Calculated properties

Calculations on the Y-Y pair (Y(Al)–Y(Al)) in α-Al₂O₃ (charge -1, spin 1/2, about C1 symmetry, nucleus: Al with 6 O at 1.81 to 1.99 Å, 4.73 Å from the atom with the most spin) with HSE yield a quadrupole coupling constant C_Q(²⁷Al) of -5.03 MHz, a η_Q of 0.43, a Voronoi spin population of the atom of 0.008 electrons, a site-projected net spin of s character (PAW sphere) of 0.005 electrons, an atomic p spin population ρ_p (PAW sphere) of 0.003 electrons and a N_d↑ − N_d↓ in the atom's PAW sphere of 0.001 electrons.